First-principles data

According to PBE+D4, a 2D sheet of CdI4Mg (remark: doubtful: it includes the strain energy of another functional's geometry) has an E_mix (reference: CdI2 and MgI2 sheets of the same type) of 4.193 meV per atom.